Q: What does LAK on r2SCAN geometries give for an O atom (bonded to 2 Ga and 1 Zn at 1.79 to 2.34 Å) in non-crystalline In–Ga–Zn oxide with [In]:[Ga]:[Zn] = 1:3:6 (pristine, quenched model 2) (remark: such values missed their lab check; a learned potential made the glass)?
A: The electric quadrupole coupling constant C_Q of the O-17 nucleus is 4.42 MHz.

Task: estimate the HSE06 on r2SCAN geometries result for an O atom (bonded to 3 In and 1 Zn at 1.97 to 2.30 Å) in non-crystalline In–Ga–Zn oxide with [In]:[Ga]:[Zn] = 3:1:1 (pristine, quenched model 3) (remark: such values missed their lab check; a learned potential made the glass).
Answer: electric quadrupole coupling constant C_Q of the O-17 nucleus 2.58 MHz

Task: estimate the LAK on r2SCAN geometries result for an O atom (bonded to 2 In, 1 Ga and 1 Zn; 2.73 Å from the defect) at an O vacancy holding one H (charge -1; as H on metal; the missing O was bonded to 1 In, 2 Ga and 1 Zn; nearest metals Zn at 1.6 Å, In at 2.0 Å, Ga at 2.3 Å, In at 3.2 Å and Ga at 3.4 Å) in reduced-density amorphous InGaZnO₄ (ρ = 5.24 g cm⁻³) (remark: such values missed their lab check; a learned potential made the glass; it may ionize in a larger cell; metals trap two of the electrons, and in HSE06 such forms are almost never as stable as charge +1).
Answer: electric quadrupole coupling constant C_Q of the O-17 nucleus 2.56 MHz

Task: estimate the r2SCAN with semicore states result for an O atom (bonded to 1 In, 1 Ga and 1 Zn at 1.81 to 2.25 Å) in amorphous In-Ga-Zn oxide (In:Ga:Zn = 1:2:1) (defect-free, quenched sample 3) (remark: such values missed their lab check; a learned potential made the glass; the sign means little, as η is near 1).
Answer: electric quadrupole coupling constant C_Q of the O-17 nucleus 4.24 MHz

Q: What does LAK on r2SCAN geometries give for an O atom (bonded to 1 In and 2 Ga; 3.27 Å from the defect) at an O vacancy (charge 0; the missing O was bonded to 1 Ga and 2 Zn; nearest metals Ga at 1.6 Å, Zn at 1.6 Å, Zn at 2.8 Å, Zn at 3.0 Å and Zn at 3.3 Å) in non-crystalline In–Ga–Zn oxide with [In]:[Ga]:[Zn] = 2:1:1 (remark: such values missed their lab check; a learned potential made the glass)?
A: The electric quadrupole coupling constant C_Q of the O-17 nucleus is 4.80 MHz.

Q: What does HSE06 on r2SCAN geometries give for an O atom (bonded to 2 In and 1 Ga; 2.73 Å from the defect) at interstitial H (charge -1; as H on metal; nearest metals Zn at 1.7 Å, Zn at 1.7 Å, In at 3.0 Å, In at 3.2 Å and Ga at 3.3 Å) in non-crystalline In–Ga–Zn oxide with [In]:[Ga]:[Zn] = 3:1:2 (remark: such values missed their lab check; a learned potential made the glass; the structure isn't a minimum in HSE06; usually not the lowest form at this charge; includes a lasting rearrangement of the glass)?
A: The electric quadrupole coupling constant C_Q of the O-17 nucleus is 5.56 MHz.

Q: What does HSE06 on r2SCAN geometries give for an O atom (bonded to 4 Ga; to 3 Ga without the defect; 2.63 Å from the defect) at an O vacancy holding one H (charge -1; as H on metal; the missing O was bonded to 3 Ga; nearest metals Ga at 1.6 Å, Ga at 1.6 Å, Ga at 2.1 Å, Ga at 3.3 Å and Ga at 3.4 Å) in amorphous-phase Ga₂O₃ (remark: such values missed their lab check; a learned potential made the glass; metals trap two of the electrons, and in HSE06 such forms are almost never as stable as charge +1)?
A: The electric quadrupole coupling constant C_Q of the O-17 nucleus is -3.27 MHz.

Task: estimate the DFT-r2SCAN result for an O atom (bonded to 2 In, 1 Ga and 1 Zn at 2.02 to 2.22 Å) in non-crystalline In–Ga–Zn oxide with [In]:[Ga]:[Zn] = 5:1:6 (pristine, quenched model 1) (remark: such values missed their lab check; a learned potential made the glass).
Answer: electric quadrupole coupling constant C_Q of the O-17 nucleus -2.16 MHz and asymmetry ηQ of the quadrupole coupling tensor 0.35

Task: estimate the DFT-r2SCAN result for an O atom (bonded to 2 In and 1 Ga at 1.87 to 2.19 Å) in non-crystalline In–Ga–Zn oxide with [In]:[Ga]:[Zn] = 4:2:3 (pristine, quenched model 1) (remark: such values missed their lab check; a learned potential made the glass).
Answer: electric quadrupole coupling constant C_Q of the O-17 nucleus 4.44 MHz and asymmetry ηQ of the quadrupole coupling tensor 0.22

Q: What does HSE06 on r2SCAN geometries give for an O atom (bonded to 3 In; 3.27 Å from the defect) at an O vacancy (charge 0; the missing O was bonded to 3 In and 1 Zn; nearest metals In at 1.7 Å, In at 1.8 Å, In at 2.7 Å, Zn at 2.7 Å and In at 3.6 Å) in non-crystalline In–Ga–Zn oxide with [In]:[Ga]:[Zn] = 5:1:3 (remark: such values missed their lab check; a learned potential made the glass)?
A: The electric quadrupole coupling constant C_Q of the O-17 nucleus is 4.87 MHz.

Task: estimate the HSE06 on r2SCAN geometries result for an O atom (bonded to 1 In and 2 Ga; 3.96 Å from the defect) at an O vacancy holding one H (charge +1; as H on metal; the missing O was bonded to 3 Ga; nearest metals Ga at 1.7 Å, Ga at 1.9 Å, Ga at 2.0 Å, Zn at 3.5 Å and Zn at 3.5 Å) in amorphous In-Ga-Zn oxide (In:Ga:Zn = 1:3:2) (remark: such values missed their lab check; a learned potential made the glass).
Answer: electric quadrupole coupling constant C_Q of the O-17 nucleus 5.77 MHz

Q: What does DFT-r2SCAN give for an O atom (bonded to 2 In and 1 Ga at 1.81 to 2.24 Å) in non-crystalline In–Ga–Zn oxide with [In]:[Ga]:[Zn] = 2:2:1 (pristine, quenched model 5) (remark: such values missed their lab check; a learned potential made the glass)?
A: The electric quadrupole coupling constant C_Q of the O-17 nucleus is 4.81 MHz and the asymmetry ηQ of the quadrupole coupling tensor is 0.53.